Simulation summary

* CaGeSiO5 in C2/c, F on O's site, site 4e at 0 0.07 0.25: HSE06 (+/−) thermodynamic transition level above the valence band edge 4.70 eV, (+/−) thermodynamic transition level below the conduction band edge 1.03 eV
* YAG (Y3Al5O12) in Ia-3d, Ti on Y's site: r²SCAN with HSE06 band edges (+/0) thermodynamic transition level above the valence band edge 3.26 eV, (+/0) thermodynamic transition level below the conduction band edge 2.99 eV, (0/−) thermodynamic transition level above the valence band edge 5.02 eV, (0/−) thermodynamic transition level below the conduction band edge 1.24 eV
* CaHfS3 in Pnma, interstitial H: r²SCAN with HSE06 band edges (+/−) thermodynamic transition level above the valence band edge 2.01 eV, (+/−) thermodynamic transition level below the conduction band edge 0.33 eV
* Li2Pt(IO3)6 in P3, #143, antisite Pt on the Li sublattice, Wyck. 1b, frac. coords. 1/3 2/3 0.45: DD-RSH-CAM (remark: further charges may be stable) (3+/2+) thermodynamic transition level above the valence band edge 1.77 eV, (3+/2+) thermodynamic transition level below the conduction band edge 3.14 eV, (2+/+) thermodynamic transition level above the valence band edge 2.22 eV, (2+/+) thermodynamic transition level below the conduction band edge 2.69 eV
* 2H-WSe2, Sn dopant on a Se site: HSE06 (+/0) thermodynamic transition level above the valence band edge 0.08 eV, (+/0) thermodynamic transition level below the conduction band edge 1.44 eV, (0/−) thermodynamic transition level above the valence band edge 0.66 eV, (0/−) thermodynamic transition level below the conduction band edge 0.86 eV, (−/2−) thermodynamic transition level above the valence band edge 1.13 eV, (−/2−) thermodynamic transition level below the conduction band edge 0.39 eV
* AlN in P42/mnm, #136, N monovacancy: HSE06 (3+/2+) thermodynamic transition level above the valence band edge 0.51 eV, (3+/2+) thermodynamic transition level below the conduction band edge 4.69 eV, (2+/+) thermodynamic transition level above the valence band edge 0.76 eV, (2+/+) thermodynamic transition level below the conduction band edge 4.45 eV, (+/0) thermodynamic transition level above the valence band edge 4.07 eV, (+/0) thermodynamic transition level below the conduction band edge 1.13 eV
* low quartz (SiO2), As dopant on a Si site neighboring a C dopant on an O site: PBE0 (remark: As_Si–C_O(+1) can rearrange into a lower defect; As_Si–C_O can rearrange into a lower defect; the host may rearrange around As_Si–C_O(+2)) (2+/+) thermodynamic transition level above the valence band edge 1.38 eV
* Bi5Nb3O15 in Pnc2, #30, O monovacancy, Wyckoff 4c, x = 0.48, y = 0.25, z = 0.36: HSE06 (remark: further charges may be stable; The perfect crystal gains by a distortion that a defect or a carrier set off in another calculation, so it is probably unstable at 0 K, and these numbers are for the undistorted form) (2+/+) thermodynamic transition level above the valence band edge 2.54 eV, (2+/+) thermodynamic transition level below the conduction band edge 0.01 eV, (+/0) thermodynamic transition level above the valence band edge 2.56 eV, (+/0) thermodynamic transition level below the conduction band edge 0.00 eV